Computed values

We ran HSE06 on Ag2SiTeO6 [R3] and found that its unit cell dimension a is 4.981 Å, its c is 17.28 Å, its mass density is 6.270 g cm⁻³ and its average nearest-neighbor distance is 1.930 Å.
When Mg2Zn3Se4Te [Imm2] (at 2 GPa) is calculated with HSE06, the computed minimum direct band gap is 2.448 eV.
We ran HSE06 on Ti2RhPtPb2 [P-6m2] (remark: without LO-TO splitting) and found that its highest-frequency Γ mode without LO–TO splitting is 253 cm-1.
When titanium tin selenide (TiSnSe₄) [C2/m] is calculated with rVV10, the bulk elastic modulus is 37 GPa.